When orthorhombic ScGaO3 (space group Pnma, No. 62) (uniaxially strained by +0.75% along [001]) is calculated with r²SCANh, the computed minimum direct band gap is 5.616 eV.
We ran DFT-PBEsol on 3R beta-CuCNS (space group R3m, No. 160) and found that its lowest zone-center optical phonon frequency (negative if imaginary) is 129.3 1/cm, its average ε∞ is 4.995, its static refractive index n(0) averaged over directions is 2.235 and its double refraction (ne − no) is 0.582.
We ran DFT-PBE on cubic PtAgCuAl (space group F-43m, No. 216) and found that its enthalpy of formation is -0.29 eV atom⁻¹.
We ran r²SCAN+rVV10 on As2AlNP2 (space group P3m1) and found that its electronic density of states near the Fermi level (within about 0.2 eV) is 0.362 states/eV per atom.
We ran DFT-r2SCAN on ScTa3Fe8 (space group P3m1) (spins ferromagnetic) and found that its magnetic moment per atom is 1.27 μ_B/atom.
When cubic SrSnO3 (space group Pm-3m) (at 7.5 GPa) is calculated with DFT-PBE (remark: doubtful), the hole eff. mass (directional harmonic avg.) is 0.990 m_0.
We ran DFT-PBEsol on tetragonal ordered Ba0.5Ca0.5ZrO3 (space group P4/mmm, No. 123) and found that its enthalpy of formation is -3.31 eV atom⁻¹.
When PbGe (space group P63mc) is calculated with DFT-PBEsol, the lowest zone-center optical phonon frequency (negative if imaginary) is 20.07 1/cm.
We ran DFT-PBEsol on rhombohedral PbFe2SnO6 (space group R3, No. 146) and found that its CBM effective mass is 0.94 m_0.
When monoclinic ordered Sn0.5Ge0.5Te (space group Cm, No. 8) is calculated with DFT-PBE, the computed minimum direct band gap is 0.338 eV.
We ran DFT-PBE on Pt2Mo-type VNi2 (at 3 GPa) and found that its longest Ni bond length in the first coordination shell is 2.543 Å and its relative change in volume ΔV/V0 is -1.384 %.
When Pd2GaSb (space group Pmn21) is calculated with DFT-PBEsol, the enthalpy of formation is -0.54 eV atom⁻¹.